First-principles data

Calculations on rhombohedral ordered Cd0.6Hg0.4S0.6Se0.4 (R3m) (-0.5% biaxial strain in the (0001) plane) with PBE yield an out-of-plane strain ε⊥ for the (0001) orientation of 0.414 %.
Calculations on tetragonal Ba2TiSnO6 (P4/mmm) (+1.5% uniaxial strain along [110]) with r2SCAN yield a mean transverse normal strain of -0.329 %.
With PET-OMat-S (machine-learned potential), we obtain for monoclinic ZrW2Mo (P2/m) (+1.5% shear strain between [001] and [010]) a strain energy of 0.766 meV per atom and a shear stress τ of 0.977 GPa.
With CHGNet 0.3.0 (machine-learned potential), we obtain for rhombohedral Fe3AsO7 (R3m) a lowest ω_opt(Γ) (< 0 if imaginary) of -69.09 1/cm.
Calculations on orthorhombic In2BN3 (Cmc21) with PET-OMAD-S+D3(BJ) (machine-learned potential) (remark: without LO-TO splitting) yield a highest Γ-point phonon frequency of 874 1/cm.
With PBE+D3(BJ), we obtain for zinc-blende GaAs a Hill-averaged shear modulus GH of 41.33 GPa, a Young's modulus E in the Hill approximation of 103.5 GPa, a single-crystal elastic constant C11 of 107.2 GPa, a single-crystal elastic constant C12 of 50.45 GPa and a single-crystal elastic constant C44 of 53.17 GPa. In the lab, it shows a shear modulus of 48.8 GPa (zincblende, isotropic polycrystal average), a Young's modulus of 120 GPa (zincblende), a C11 of 122.1 GPa (zincblende), a C12 of 53.8 GPa (cubic, single crystal) and a C44 of 59.4 GPa (zincblende, single crystal, pure).
With PBE, we obtain for tetragonal Mn2OsC2 (P4/mbm) a lattice constant a of 5.235 Å and a lattice constant c of 3.620 Å.
With PBE, we obtain for orthorhombic TiNbAl4 (Amm2) an average DOS within approximately ±0.2 eV of the Fermi level of 0.426 states/eV per atom.